First-principles data

MgHfNbAg (P4mm, no. 99)
functional: optB88-vdW
calculated energy band gap: 0.00 eV

MgHg2SSe2 (Cmc21)
functional: HSE06
remark: doubtful: it includes the strain energy of another functional's geometry
formation energy: -0.67 eV atom⁻¹

Mn₂Fe₂CoNi₃ (Fmmm, no. 69)
functional: PBEsol+DMFT
remark: doubtful: the cells may differ in a second way, such as a distortion that only some of them made, so their differences needn't come from the stated change
max. long-lived d moment (PM state): 2.539 μ_B
largest instantaneous d-shell moment m_inst: 3.028 μ_B

O3-NaScO₂ (R-3m, no. 166)
functional: r²SCAN+rVV10
reciprocal of the direction-averaged inverse hole effective mass: 1.008 mₑ

W₂Ru (P-3m1, no. 164), using the V₂Ru cell parameters
functional: r²SCAN+rVV10
DOS within ~0.2 eV of E_F: 0.859 states/eV per atom

Zn4CoIr7 (C2)
functional: MACE-MPA-0 (machine-learned potential)
bulk modulus: 228 GPa

NbMoSe₅ (P2₁/m, no. 11)
functional: r²SCAN+rVV10
atomic volume: 21.9 Å^3/atom

ZnGa₂O₄ (zinc gallate) (Cmcm, no. 63)
functional: SevenNet-0 (machine-learned potential)
atomic volume: 9.9 Å^3/atom

Rh4CoAl5 (P4/mmm)
functional: r2SCAN
DOS within ~0.2 eV of E_F: 0.225 states/eV per atom
spin polarisation of the electronic states near the Fermi level: 17.67 %
G_H: 119.8 GPa
VRH Young's modulus: 301.0 GPa
elastic constant C11: 352.7 GPa
elastic constant C12: 135.8 GPa

Cd₃HgZnS₅ (R3m, no. 160)
functional: GW (G0W0 from r²SCAN)
calculated energy band gap: 1.46 eV

PbMoF₆ (P312, no. 149)
functional: PBEsol
formation energy: -2.43 eV atom⁻¹

TiV₂Mo (Fm-3m, no. 225)
functional: LDA
DOS within ~0.2 eV of E_F: 1.693 states/eV per atom
average v_F: 3.792 10⁵ m/s